Simulation summary

- β-chromium(II) diphosphate: r²SCAN+U formation energy from the elements -2.33 eV atom⁻¹
- Na2LaGdTe4 [P2/m, monoclinic]: r²SCAN+rVV10 calculated bandgap 1.66 eV
- Rb2AuAs [Cmcm, orthorhombic]: PBE formation energy from the elements -0.49 eV atom⁻¹
- YMnB4 [Pbam]: r2SCAN calculated bandgap 0.00 eV
- Li3Cu2O4 [C2/m, monoclinic]: r2SCAN formation energy from the elements -1.43 eV atom⁻¹
- CaPb2Sb2 [R-3m, rhombohedral]: r²SCAN+rVV10 theoretical density 7.08 g/cm^3, atomization energy per atom 3.30 eV atom⁻¹, DOS(E_F) 0.04 per eV per atom
- Ta2S4I [P3m1, trigonal]: r²SCAN+rVV10 formation energy from the elements -0.98 eV atom⁻¹
- Bi2OClF3 [P-1]: r²SCAN+rVV10 formation energy from the elements -2.11 eV atom⁻¹